Calculated properties

According to r2SCAN, ordered Ta₀.₅Nb₀.₅Mn₂ (P3̄m1, trigonal) has an energy above the convex hull of 1 meV atom⁻¹.